GaAl2N2P in P21 by PET-OMAD-S (machine-learned potential) -> average volume per atom 13 Å^3/atom
CdZn₄S₃Te₂ in R3m, rhombohedral, biaxially strained by -1.5% in the (112̄0) plane by DFT (r2SCAN) -> average volume per atom 24 Å^3/atom